Simulation summary

Formula & Case & Functional & Remark & k$_{B}$ T² d ln k/dT for the reaction from the adsorbed state at 250 °C [eV] & Base-10 logarithm of the unimolecular rate constant from the adsorbed state in s⁻¹ at 250 °C & log10(k$_{rev}$/s⁻¹) at 250 °C & log10 of the reaction probability per impingement at T = 250 °C \\
\hline
amorphous SiO2 with 4.1 OH per nm² & reaction OH* + Hhfac → hfac* + H2O (Hhfac = hexafluoroacetylacetone (enol)), 1.45 nm² cell, gas at 10 Pa & transition-state theory on optB88-vdW//r2SCAN+rVV10 & r2SCAN+rVV10 missed its lab check on sticking probabilities; one patch of a glass that a learned potential made; the slab has a lower form & 1.11 & 0.0 & 4.1 & -9.0 \\